DFT results

amorphous Al2O3 with 7.2 OH per nm², reaction O-[C3H9Si]* + InCp → O-In* + [C3H9Si]C5H5 (InCp = (cyclopentadienyl)indium) at a full inhibitor layer of (dimethylamino)trimethylsilane (bound by SiMe3(NMe2) + H* → SiC3H9* + C2H7N; 2.7 per nm²), less one molecule per cell,, 1.11 nm² cell, gas at 10 Pa by transition-state theory on optB88-vdW//r²SCAN+rVV10 (remark: not checked against measurements; one patch of a glass that a learned potential made; the slab has a lower form; with estimated vibrations) → log10 of the rate constant from the adsorbed state in s⁻¹ at 250 °C -10.2